First-principles data

We ran DFT (r2SCAN) on Ni2Sb2ScY (Pm, no. 6) and found that its dNN(Ni–Sb) is 2.59 Å, its dNN(Sc–Ni) is 2.60 Å and its dNN(Y–Ni) is 2.69 Å.
We ran r²SCAN+rVV10 on CsCuSe4Sm2 (Cmcm, no. 63) and found that its E_f is -1.77 eV atom⁻¹.
We ran DFT (r2SCAN) on MgNbFe4 (F-43m) and found that its volume-normalised absorption cross-section of a small spherical particle in water over 400–700 nm is 12 μm²/μm³ and its volume-normalised absorption cross-section of a small spherical particle in water over 700–1350 nm is 4.1 μm²/μm³.
We ran r²SCAN+rVV10 on Cd3ZnSe4 (P-43m) and found that its bulk modulus is 57 GPa.
We ran r²SCAN shifted to the HSE06 gap on Eu3MgO9Ta2 (P-3m1, no. 164) and found that its refractive index perpendicular to the c axis at 589 nm is 2.62 and its n (E ∥ c, λ = 589 nm) is 2.70.
We ran DFT (r2SCAN) on Ga2PdSrZn (I-4m2, no. 119) and found that its plasma frequency ωp is 5.43 eV, its vF,rms is 6.40 ×10⁵ m/s, its ρλ is 12.2 ×10⁻¹⁶ Ω m², its plasma frequency along the direction where it is lowest is 5.40 eV, its highest plasma frequency ωp in any direction is 5.50 eV and its figure of merit ρλ along the optimal transport axis is 11.6 ×10⁻¹⁶ Ω m².
We ran DFT (r2SCAN) on ordered Mg0.5Zn0.5Pt (P4/mmm, no. 123) and found that its average net Bader charge per Mg atom is 1.64 e, its average net Bader charge per Pt atom is -1.08 e and its average net Bader charge per Zn atom is 0.52 e.
When Eu2SiO3Cl2 (I4/m) is calculated with DFT (r2SCAN), the magnetic moment is 1.75 μ_B/atom.
When Y2MgAu3 (P-3m1) is calculated with DFT (r2SCAN), the average net Bader charge per Y atom is 1.76 e, the average net Bader charge per Mg atom is 1.54 e and the average net Bader charge per Au atom is -1.69 e.
We ran DFT (r2SCAN) on Y2Pt4Zn3Al (P-4m2) and found that its hyperbolic bandwidth is 0.00 eV and its mean imaginary part of the interband dielectric function from 800 to 2500 nm is 40.
We ran DFT (r2SCAN) on Ga2Pt2RhSnY3 (Amm2, no. 38) and found that its Sn 5p orbital occupancy per atom is 2.8 and its occupied Sn 5p band center relative to the Fermi level is -2.98 eV.
We ran DFT (r2SCAN) on BaCaGe2Ni3 (Pmma, no. 51) and found that its single-crystal elastic constant C44 is 33.0 GPa, its single-crystal elastic constant C55 is 61.6 GPa and its single-crystal elastic constant C66 is 42.2 GPa.
We ran DFT (r2SCAN) on Ca3NiPd (P21/m, no. 11) and found that its DOS at the Fermi level is 0.50 per eV per atom.
We ran DFT (r2SCAN) on Hf3Ti (Pmm2) and found that its L* is 82, its redness (a*) is -3, its color parameter b* is 3 and its CIELAB chroma C* is 4.
We ran DFT (r2SCAN) on Sr3Ga4Sn2 (C2/m) and found that its single-crystal elastic constant C11 is 71.9 GPa, its single-crystal elastic constant C12 is 23.3 GPa, its single-crystal elastic constant C13 is 25.4 GPa, its single-crystal elastic constant C22 is 117 GPa, its single-crystal elastic constant C23 is 21.8 GPa and its single-crystal elastic constant C33 is 92.1 GPa.
We ran DFT (r2SCAN) on InOTiZr2 (P4/mmm, no. 123) and found that its electric field gradient Vzz at O is -2.89 ×10²¹ V/m², its asymmetry parameter of the electric field gradient at O is 0.00, its magnitude of the O quadrupole coupling constant is 1.79 MHz and its highest NQR transition frequency for O is 0.538 MHz.